compound, symmetry, system, lab value, method, remark, result
trigonal Mg₃Zn₃S₂Te₄, P3m1, -, -, HSE06, -, electron effective mass m* 0.24 m_e
trigonal Al₃As₂Sb, P3m1, -, -, PBEsol, without LO-TO splitting, highest phonon wavenumber at q = 0 (without LO–TO splitting) 368 cm^-1
hexagonal zinc(II) selenide, -, -, "ZnSe (zincblende, F-43m): static permittivity 9.2", r2SCAN, -, static relative permittivity 9.3
In2AgSn2, P3m1, -, -, r2SCAN, -, "DOS within ~0.2 eV of EF 0.463 states/eV per atom; intraband plasma frequency ωp (isotropic average) 7.421 eV; ħω_p,ab 7.021 eV; intraband plasma frequency ωp (E ∥ c) 8.165 eV; direction-averaged resistivity scaling figure of merit (ρ0λ) 10.33 10⁻¹⁶ Ω m²; resistivity–mean free path product in the basal plane 11.47 10⁻¹⁶ Ω m²"
monoclinic HgCdSn₂Se₄, C2/m, -, -, r2SCAN, -, enthalpy of formation -0.40 eV/atom
tetragonal ordered GdAs₀.₂Sb₀.₈, I4/mmm, -, -, MACE-MPA-0 (machine-learned potential), -, arithmetic mean of the Voigt and Reuss shear moduli 34.07 GPa; Young's modulus E in the Hill approximation 85.54 GPa; elastic modulus C11 100.9 GPa; elastic modulus C12 56.04 GPa; elastic modulus C13 17.27 GPa; elastic modulus C33 141.2 GPa
monoclinic CdHgZn₂Te₄, Cm, -, -, PBEsol, -, atomic volume 31.0 Å³/atom
cubic Cr₃Ge, Pm-3n, "under biaxial strain of -4.5% in the (111) plane, other dimensions fixed", -, WC, -, DOS within ~0.2 eV of EF 0.676 states/eV per atom
monoclinic AgBS₂, C2/m, lattice fixed to that of AgBSe₂, -, PBEsol, without LO-TO splitting, highest phonon wavenumber at q = 0 (without LO–TO splitting) 734 cm^-1
trigonal Ti₂C (dititanium carbide), P-31m, -, -, optPBE-vdW, -, DOS within ~0.2 eV of EF 1.082 states/eV per atom
orthorhombic HfTaW₂C₄, Cmmm, -, -, SevenNet-l3i5 (machine-learned potential), -, enthalpy of formation -0.31 eV/atom
tetragonal CuAgZnGeS₄, I-4, -, -, LDA, doubtful: the gap is so narrow that the bands may be inverted, electron effective mass m* 0.08 m_e
tetragonal NiInCu₂, I-4m2, -, -, PBEsol, -, Debye temperature derived from elastic moduli 296.7 K
tetragonal ZrNbAs, I4/mmm, "under biaxial strain of +1.6% in the (001) plane, other dimensions fixed", -, HISS, -, DOS within ~0.2 eV of EF 0.454 states/eV per atom; total energy per atom referenced to zero strain 11.60 meV atom⁻¹; average in-plane stress (σxx + σyy)/2 (tensile > 0) 6.047 GPa
monoclinic BaSrAg₄S₄, C2/m, -, -, HSE12, -, polycrystalline longitudinal sound velocity 4.006 km/s; vt (polycrystal) 2.138 km/s; Debye temperature derived from elastic moduli 248.8 K
ScAl2Si, I-4m2, -, -, r2SCAN, -, resistivity–mean free path product in the basal plane 14.28 10⁻¹⁶ Ω m²; ρλ figure of merit for c-axis transport 14.38 10⁻¹⁶ Ω m²